According to LAK + Landauer transport, the hcp Ru(0001) / AlNi-terminated Cmmm Ni5Al3(001) junction (bottom-to-top order, 15:4 surface-cell match, maximum strain 2.7%, 14° twist between close-packed rows of successive crystals) (remark: the same calculation in r2SCAN missed its lab check on sharp joins of pure metals; an idealized interface) has an ASR (area-specific resistance) of 1.96 fΩ m², a R̄ (incident from bottom Ru) of 80.5 %, a mean electron reflection probability for incidence from the upper Ni₅Al₃ of 48.7 % and a G/A (Landauer) of 0.3295 ×10¹⁵ S/m². According to PBEsol + Landauer transport, the asymmetric 61.9° grain boundary (1 -5 5)/(-7 -1 1) (Σ17) in A15 Mo3Si (remark: the same calculation in r2SCAN missed its lab check on pure metals' clean boundaries; may not be converged) has an ASR (area-specific resistance) of 1.73 fΩ m², a mean reflection coefficient for electrons arriving from the (1 -5 5) grain of 56.5 %, a mean reflection coefficient for electrons arriving from the (-7 -1 1) grain of 58.2 % and a G/A (Landauer) of 0.3316 ×10¹⁵ S/m².